First-principles data

Formula & Space group & Case & Functional & Remark & Result \\
\hline
In$_5$LiS$_4$Se$_4$ & P$\bar{4}$2m, #111 & - & evGW0@r2SCAN & - & theoretical lowest direct bandgap 2.394 eV \\
BiHgBaNa & F$\bar{4}$3m, #216 & (111) biaxial strain, ε = +1% & r²SCAN & doubtful & hole effective mass (harmonic mean over directions) 0.892 m₀ \\
Pb$_2$NiPdLa$_2$ & P$\bar{6}$m2, #187 & - & r²SCAN & - & formation energy from the elements -0.63 eV/atom \\
Al$_2$Ta$_3$Zr & Fmm2, #42 & - & r²SCAN & - & mass per unit volume 10.64 g cm⁻³; mean NN distance 2.699 Å; unit-cell parameter a 5.179 Å; cell length b 9.186 Å; cell length c 9.030 Å; mean distance between the aluminum site and the 10 closest atoms 2.725 Å \\
NiCr$_4$InSe$_8$ & F$\bar{4}$3m, #216 & +0.75% uniaxial deformation along [001] & r²SCAN & - & V/N 21.3 Å³/atom \\
Sc3IrRhPb & P4mm & - & DFT-LDA & doubtful: it includes the strain energy of another functional's geometry & energy difference ΔE with respect to the I4/mmm arrangement having 100% dissimilar-atom pairs 5.793 meV atom⁻¹ \\
Ga$_2$Mn$_3$NbC$_2$ & P3m1, #156 & FM ordering & GGA-PBEsol & - & formation energy from the elements -0.27 eV/atom \\
SrB$_2$S$_4$ & R$\bar{3}$, #148 & - & GGA-PBEsol & - & c$_{33}$ 25.48 GPa; c$_{44}$ 4.11 GPa; Poisson's ratio from the Hill-averaged bulk and shear moduli 0.335 \\